DFT results

| compound | symmetry | theory | heat of formation [eV/atom] | expt. |
|---|---|---|---|---|
| Pd$_2$Y$_3$Si$_3$ | Cmcm, no. 63 | r²SCAN | -1.01 | - |
| PtYAs | F$\bar{4}$3m, no. 216 | r²SCAN | -1.02 | - |
| ThPb$_2$Si$_2$O$_8$ | R$\bar{3}$m, no. 166 | r2SCAN+rVV10 | -2.77 | - |
| elpasolite InNaCs$_2$F$_6$ | - | r²SCAN | -3.02 | - |
| ZnHgGeSe$_4$ | I$\bar{4}$, no. 82 | r2SCAN+rVV10 | -0.43 | - |
| ScO$_2$H | Cmc2$_1$, no. 36 | HSE06+D3 | -2.79 | ScO2H (orthorhombic): formation enthalpy -1093.3 kJ/mol (298 K) |
| InMnCu$_2$ | Fm$\bar{3}$m, no. 225 | r²SCAN | -0.06 | - |
| NiScP | F$\bar{4}$3m, no. 216 | r²SCAN | -1.14 | - |